Task: estimate the r²SCAN+U result for Mn3Ge2O8 [C2, No. 5].
Answer: theoretical band gap 1.7 eV

Task: estimate the r²SCAN+U result for CoScF6 [P21/c].
Answer: theoretical band gap 2.6 eV

Task: estimate the HSE06 result for GaVO4 [Imma, No. 74].
Answer: theoretical band gap 3.0 eV

Q: What does r²SCAN+rVV10 give for Bi2O3 [Pmn2_1, No. 31]?
A: The theoretical band gap is 2.8 eV.
As measured, Bi2O3 (α, monoclinic, P21/c) has a band gap of 2.85 eV.

Q: What does HSE06 give for Th2I5BrCl2 [P1, No. 1]?
A: The theoretical band gap is 2.9 eV.

Task: estimate the HSE06+D3 result for emplectite (BiCuS2).
Answer: theoretical band gap 1.5 eV
Experimentally, it has a band gap of 1.65 eV (approximate value).

Task: estimate the HSE06 result for (NH4)2B4O7·H2O [C2, No. 5].
Answer: theoretical band gap 5.3 eV

Task: estimate the PBE result for Li2MnSnS4 [Pc, No. 7].
Answer: theoretical band gap 1.5 eV